Simulation summary

formula	space group	case	method	remark	result
CoNiSi₂Ti₂	Pmc2₁, orthorhombic	Ni_Ti⁰ defect (next to 4 Co, 2 Ni and 5 Si), 24 atoms per supercell, pure elements as reference	hybrid DFT (HSE06)	doubtful: it includes the strain energy of another functional's geometry	ΔEf 1.93 eV
Au₂GaMg (101̄0)	P6₃/mmc, hexagonal	3.8 Å thick layer	MGGAC	doubtful	vacuum work function 4.23 eV